4H-SiC, Si vacancy next to the C vacancy, 4H polytype, charge +1, spin 3/2, on the hexagonal site of C and the hexagonal site of Si, about C3v symmetry, nucleus: C with 3 Si at 1.84 to 1.85 Å, with the most spin, mean of 3 alike
functional: DFT-HSE06
remark: a state with opposed spins is lower; not HSE06's ground state
principal ¹³C hyperfine coupling constant of smallest magnitude: 13.5 MHz
A(¹³C) principal value (second largest in magnitude): 13.8 MHz
¹³C hyperfine principal value Azz (largest in magnitude): 77.5 MHz
core spin-polarisation contribution to the ¹³C Fermi contact term: -24.4 MHz

cubic diamond (C), vacancy next to B on a lattice site, charge -1, spin 1, about C3v symmetry, nucleus: C with 4 C at 1.51 to 1.56 Å, 1.51 Å from the atom with the most spin, mean of 3 alike
functional: DFT-HSE06
principal ¹³C hyperfine coupling constant of smallest magnitude: -7.94 MHz
A(¹³C) principal value (second largest in magnitude): -9.80 MHz
¹³C hyperfine principal value Azz (largest in magnitude): -10.1 MHz
core spin-polarisation contribution to the ¹³C Fermi contact term: 1.13 MHz